ZrTaSi2C4 (space group P1); SevenNet-l3i5 (machine-learned potential); highest Γ-point phonon frequency of the simulation cell 821.3 cm⁻¹; mixing enthalpy with respect to Cm TaSiC2 and Cm ZrSiC2 -20.08 meV/atom
Ti3Se4STe (space group #8); BEEF-vdW; enthalpy of formation -1.07 eV per atom